{"compound": "a-InGaZnO4 (low density, 5.24 g/cc)", "system": "Ga atom (bonded to 4 O; 3.60 Å from the defect) at interstitial H (charge -1; as H on metal; nearest metals Zn at 1.6 Å, Zn at 1.7 Å, In at 3.3 Å, Zn at 3.4 Å and Zn at 3.4 Å)", "method": "r²SCAN", "remark": "such values missed their lab check; a learned potential made the glass; usually not the lowest form at this charge", "quadrupole coupling C_Q of ⁷¹Ga [MHz]": 20.3, "field-gradient asymmetry η": 0.26}
{"compound": "amorphous gallium-zinc oxide (5:1 Ga:Zn)", "system": "Ga atom (bonded to 5 O at 1.79 to 2.22 Å), quenched sample no. 1, free of defects", "method": "r2SCAN with semicore states", "remark": "such values missed their lab check; a learned potential made the glass; the sign means little, as η is near 1", "quadrupole coupling C_Q of ⁷¹Ga [MHz]": -25.8}
{"compound": "a-InGaZnO (In:Ga:Zn = 2:2:1)", "system": "Ga atom (bonded to 4 O; 2.43 Å from the defect) at interstitial H (charge -1; as a hydroxyl; nearest metals Zn at 2.3 Å, Ga at 2.4 Å, Ga at 2.4 Å, In at 2.8 Å and In at 2.9 Å)", "method": "LAK on r2SCAN geometries", "remark": "such values missed their lab check; a learned potential made the glass; it may ionize in a larger cell; metals trap two of the electrons, and in HSE06 such forms are almost never as stable as charge +1", "quadrupole coupling C_Q of ⁷¹Ga [MHz]": 16.7}
{"compound": "a-InGaZnO (In:Ga:Zn = 4:2:3)", "system": "Ga atom (neighbours O at 1.83, 1.84 and 1.87 Å; H at 1.64 Å; nearest metal Ga at 3.18 Å; 1.64 Å from the defect) at an O vacancy holding one H (charge +1; as H on metal; the missing O was bonded to 2 In and 2 Ga; nearest metals Ga at 1.8 Å, Ga at 2.1 Å, In at 2.5 Å, In at 2.5 Å and Zn at 3.2 Å)", "method": "r²SCAN", "remark": "such values missed their lab check; a learned potential made the glass", "quadrupole coupling C_Q of ⁷¹Ga [MHz]": 22.0, "field-gradient asymmetry η": 0.45}
{"compound": "non-crystalline Ga2O3", "system": "Ga atom (bonded to 5 O at 1.82 to 2.32 Å), quenched sample no. 4, free of defects", "method": "LAK on r2SCAN geometries", "remark": "such values missed their lab check; a learned potential made the glass", "quadrupole coupling C_Q of ⁷¹Ga [MHz]": -24.5}
{"compound": "amorphous In-Ga oxide (In:Ga = 1:1)", "system": "Ga atom (bonded to 4 O; to 5 O without the defect; 3.56 Å from the defect) at an O vacancy holding one H (charge +1; as H on metal; the missing O was bonded to 2 In and 1 Ga; nearest metals Ga at 1.7 Å, In at 2.1 Å, In at 2.8 Å, Ga at 3.1 Å and Ga at 3.2 Å)", "method": "LAK on r2SCAN geometries", "remark": "such values missed their lab check; a learned potential made the glass", "quadrupole coupling C_Q of ⁷¹Ga [MHz]": -17.9}
{"compound": "amorphous In-Ga-Zn oxide (In:Ga:Zn = 1:1:2)", "system": "Ga atom (bonded to 4 O; 3.36 Å from the defect) at an O vacancy (charge +2; the missing O was bonded to 2 In and 2 Zn; nearest metals Zn at 2.0 Å, In at 2.4 Å, In at 2.4 Å, Zn at 3.0 Å and Ga at 3.4 Å)", "method": "HSE06 on r2SCAN geometries", "remark": "such values missed their lab check; a learned potential made the glass; includes a lasting rearrangement of the glass", "quadrupole coupling C_Q of ⁷¹Ga [MHz]": -20.6}
{"compound": "amorphous In-Ga-Zn oxide (In:Ga:Zn = 1:3:2)", "system": "Ga atom (bonded to 4 O; 3.05 Å from the defect) at an O vacancy holding two H (charge 0; as two H on metals; the missing O was bonded to 1 Ga and 3 Zn; nearest metals Ga at 1.8 Å, Zn at 2.0 Å, Zn at 2.2 Å, Zn at 2.2 Å and Ga at 3.0 Å)", "method": "LAK on r2SCAN geometries", "remark": "such values missed their lab check; a learned potential made the glass", "quadrupole coupling C_Q of ⁷¹Ga [MHz]": 16.2}